| formula | space group | system | functional | result |
|---|---|---|---|---|
| Sc7Ge3S4 | I4/mmm | - | r²SCAN | rigidity modulus 57 GPa; E-modulus 142 GPa |
| Ru₂PtGa₃ | Cmmm | - | r²SCAN | rigidity modulus 94 GPa; E-modulus 246 GPa |
| KBa₄Hf₅N₁₀ | P4/n | neutral missing nitrogen atom | r²SCAN | change in net spin moment caused by a single vacancy 0.99 Bohr magnetons |
| SrIn₂(P₂S₆)₂ | P2 | - | r²SCAN+rVV10 | incompressibility 24 GPa |